Simulation summary

Ca2FeSbO6 [I4/m]
functional: r²SCAN+U
calculated band gap: 2.6 eV

C7H10N2O2 [P-1, #2]
functional: hybrid DFT (HSE06)
calculated band gap: 5.9 eV

TcAgCl5 [P-1, #2]
functional: hybrid DFT (HSE06)
calculated band gap: 2.0 eV

Zn3BeSe4 [P-43m]
functional: GW (G₀W₀@r²SCAN)
calculated band gap: 3.4 eV

Pd3EuBa4O12 [C2/m, #12]
functional: DFT (r2SCAN)
calculated band gap: 0.0 eV

Au2Rb4O [I4/mmm, #139]
functional: hybrid DFT (HSE06)
calculated band gap: 1.3 eV

AuRb5PoO2 [P4/mmm, #123]
functional: hybrid DFT (HSE06)
calculated band gap: 2.3 eV

CsPdCl3 [Pm-3m]
functional: hybrid DFT (HSE06)
calculated band gap: 1.4 eV

Mn6MgO12 [Cc, #9]
functional: hybrid DFT (HSE06)
calculated band gap: 2.9 eV

delta-TaON
functional: DFT (r2SCAN)
calculated band gap: 1.9 eV
experimental value: TaON (P21/c): band gap 2.5 eV (approximate value)

BiAgSBr2 [Cmcm, #63]
functional: r²SCAN+rVV10
calculated band gap: 0.8 eV

Cs2SrCu2H6 [R-3m]
functional: hybrid DFT (HSE06)
calculated band gap: 3.0 eV

SnHfS3 [P21/m, #11]
functional: hybrid DFT (HSE06)
calculated band gap: 0.9 eV

In2ZnTe4 [P-42m, #111]
functional: hybrid DFT (HSE06)
calculated band gap: 1.5 eV
experimental value: In2ZnTe4 (I-4): band gap 1.4 eV (indirect, photoconductivity)

MoErO4Cl [C2/m, #12]
functional: GW (G₀W₀@r²SCAN)
remark: 4f levels left out
calculated band gap: 5.4 eV

SnPtCa2 [P21/m, #11]
functional: hybrid DFT (HSE06)
calculated band gap: 0.0 eV